DFT results

A (010)-oriented surface of ZrRhAs (zirconium rhodium arsenide) in Pnma (film thickness 5.9 Å) was studied in PBEsol, where its surface energy equals 2.19 J/m2. Within MACE-MPA-0 (machine-learned potential), a (001)-oriented surface of ZrMoSi (zirconium molybdenum silicide) in Pnma (film thickness 12.3 Å) is found to have a surface energy of 2.50 J/m2. Within PBEsol, a (112̄0)-oriented surface of PbSnSe₂ (lead tin selenide) in R3̄m (film thickness 4.3 Å) is found to have a surface energy of 0.25 J/m2. Within optB88-vdW, a (100)-oriented surface of La-Ir-Pt compound La₃IrPt in C2/m (film thickness 14.2 Å) (remark: doubtful: it includes the strain energy of another functional's geometry) is found to have a surface energy of 1.04 J/m2. A (010)-oriented surface of FePdSb₄ (iron palladium antimonide) in P2₁/c (film thickness 12.7 Å) was studied in PBEsol (remark: doubtful: the cells may differ in a second way, such as a distortion that only some of them made, so their differences needn't come from the stated change), where its surface energy equals 0.62 J/m2. Within PET-OMat-S (machine-learned potential), a (112̄0)-oriented surface of Ni-Ag-Al compound Ni₂AgAl₃ in P3m1 (film thickness 8.3 Å) is found to have a surface energy of 1.24 J/m2. A (101̄0)-oriented surface of Sc-Ti-Zn compound ScTi₂Zn₆ in P6/mmm (film thickness 19.1 Å) was studied in r2SCAN, where its surface energy equals 1.75 J/m2. The (11-20) surface of InMnVF6 in P312 (11.0 Å film) was studied in PBEsol+U (remark: doubtful: it includes the strain energy of another functional's geometry), where its surface energy equals 0.31 J/m2. A (010)-oriented surface of Ba₂ThCu₂S₅ (barium thorium copper sulfide) in C2/m (film thickness 4.1 Å) was studied in r²SCAN+SOC (remark: doubtful: it includes the strain energy of another functional's geometry), where its surface energy equals 0.62 J/m2. Within PBEsol, the (010) HgCd₃S₃Se surface in Cm (film thickness 10.4 Å) is found to have a surface energy of 0.32 J/m2. A (100)-oriented surface of Ag-Sn compound Ag₈Sn₃ in C2/m (film thickness 13.6 Å) was studied in optB88-vdW (remark: doubtful: it includes the strain energy of another functional's geometry), where its surface energy equals 0.81 J/m2. the (010) GaInB₂As₄ surface in P1 (film thickness 7.4 Å) was studied in HSE06, where its surface energy equals 0.55 J/m2. Within optPBE-vdW, the (100) surface of Pd2ZnIn2 in P4/mbm (10.3 Å film) (remark: doubtful: it includes the strain energy of another functional's geometry) is found to have a surface energy of 1.17 J/m2. Within PBEsol, a (100)-oriented surface of Hg₂ZnO₃ (mercury zinc oxide) in Cmc2₁ (film thickness 10.5 Å) is found to have a surface energy of 0.46 J/m2. Within rev-vdW-DF2, the (001) surface of Co2Ge in P4/nmm (5.8 Å film) (remark: doubtful: it includes the strain energy of another functional's geometry) is found to have a surface energy of 1.34 J/m2. Within PBEsol, a (101̄0)-oriented surface of Fe-Pt compound FePt₂ in P6̄2m (film thickness 6.4 Å) is found to have a surface energy of 2.06 J/m2. Within HSE12, the (110) surface of Ru2PtNiAl4 in P4/mmm (8.5 Å film) (remark: doubtful: it includes the strain energy of another functional's geometry) is found to have a surface energy of 2.16 J/m2. Within PBEsol, a (112̄0)-oriented surface of KRhSe₂ (potassium rhodium selenide) in R3m (film thickness 9.6 Å) is found to have a surface energy of 0.73 J/m2. Within optB86b-vdW, the (001) surface of beta-LiSn in I41/amd (17.1 Å film) (remark: doubtful: it includes the strain energy of another functional's geometry) is found to have a surface energy of 0.77 J/m2. Within GAM, a (101̄0)-oriented surface of Sr-Pd-Al compound SrPd₂Al in P6₃/mmc (film thickness 7.5 Å) (remark: doubtful: it includes the strain energy of another functional's geometry) is found to have a surface energy of 0.94 J/m2. Within SevenNet-0 (machine-learned potential), the (11-20) surface of Nb2C in P-3m1 (4.7 Å film) is found to have a surface energy of 2.70 J/m2. Within PET-MAD-S 1.6 (machine-learned potential), a (110)-oriented surface of Au-Zn-Ga compound AuZn₂Ga in P4/mmm (film thickness 4.9 Å) is found to have a surface energy of 0.49 J/m2. Within PBEsol, the (100) surface of Cu2InSn in Pmmn (8.2 Å film) is found to have a surface energy of 1.04 J/m2. Within r2SCAN, a (001)-oriented surface of Ca-In-Bi compound CaIn₃Bi₂ in C2/c (film thickness 13.2 Å) is found to have a surface energy of 0.41 J/m2. Within MS0, a (110)-oriented surface of Ru-Au-Al compound Ru₂AuAl₃ in P4/mmm (film thickness 4.3 Å) (remark: doubtful: it includes the strain energy of another functional's geometry) is found to have a surface energy of 2.10 J/m2. Within LDA (VWN), a (110)-oriented surface of Mo-Ir compound MoIr in P4/mmm (film thickness 9.7 Å) (remark: doubtful: it includes the strain energy of another functional's geometry) is found to have a surface energy of 3.69 J/m2. Within PBEsol, a (010)-oriented surface of Sc₂AlNbO₇ (scandium aluminum niobium oxide) in Cm (film thickness 13.3 Å) is found to have a surface energy of 1.24 J/m2. Within PBEsol, the (10-10) surface of InBiO2 in P63/mmc (5.8 Å film) is found to have a surface energy of 0.64 J/m2. Within HSE06, a (001)-oriented surface of Pd-Au-Al compound Pd₆Au₅Al in Immm (film thickness 12.4 Å) (remark: doubtful: it includes the strain energy of another functional's geometry) is found to have a surface energy of 1.09 J/m2. Within PBEsol, a (100)-oriented surface of AgCuF₃ (silver copper fluoride) in Pnma (film thickness 5.5 Å) is found to have a surface energy of 0.25 J/m2. A (100)-oriented surface of Y-Rh-Zn compound YRh₂Zn₂ in P4/mbm (film thickness 10.8 Å) was studied in HISS (remark: doubtful: it includes the strain energy of another functional's geometry), where its surface energy equals 1.87 J/m2. Within PBEsol, a (010)-oriented surface of Cd₂HgZn₂S₅ (cadmium mercury zinc sulfide) in Cm (film thickness 6.0 Å) is found to have a surface energy of 0.44 J/m2.